Simulation summary

When a (01-15)-oriented surface of rhombohedral BiGaSe2 in R-3m is calculated with r2SCAN+rVV10, the electron work function is 4.92 eV.

When a (11-3)-oriented surface of monoclinic Zr8Re in C2/m is calculated with r²SCAN, the electron work function is 4.08 eV.